First-principles data

gaseous NbF4(NCO), name: tetrafluoro(isocyanato)niobium
functional: ωB97X-D3(BJ)
largest ∠F–Nb–N: 116 deg